{"formula": "Eu4CoIn", "sg": "F-43m", "xc": "PBE+U", "largest local magnetic moment (spin contribution) [μ_B]": 6.850}